MoRhB₄ (space group Pmma, No. 51) by r²SCAN -> G 202 GPa, E 491 GPa
pyrite-type RhSe₂ by r2SCAN+rVV10 -> G 58 GPa, E 151 GPa
Ba2PtSe (space group R-3m) by r²SCAN -> G 21 GPa, E 53 GPa
Li₂WO₂(OH)₄ (space group C2/m, No. 12) by r2SCAN+D4 -> G 30 GPa, E 75 GPa
Ba₄Al₆O₁₂(O₂) (space group R3m, No. 160) by r²SCAN -> G 35 GPa, E 92 GPa
AgInGeS₄ (space group I4̄, No. 82) by r²SCAN -> G 19 GPa, E 48 GPa
La6Ir3O (space group Cmc21) by r²SCAN -> G 14 GPa, E 38 GPa
MnW4(NO)(N3)23 (space group P1) by r2SCAN+rVV10 -> G 7 GPa, E 18 GPa